{"formula": "La3Sb2As", "sg": "Immm", "case": "121Sb Mössbauer spectrum", "xc": "r2SCAN+rVV10", "isomer shift at Sb nuclei (InSb standard) [mm/s]": 1.02, "quadrupole coupling eQV_zz at the Sb site [mm/s]": 0.24, "EFG tensor eigenvalue V_zz for Sb [×10²¹ V/m²]": -0.54, "asymmetry parameter of the electric field gradient at Sb": 0.39}